First-principles data

TiV3O9 (space group Cc) by r2SCAN+U → formation energy from the elements -2.53 eV/atom
TaCrO4 (space group I4_1md) by r2SCAN+rVV10 → formation energy from the elements -2.88 eV/atom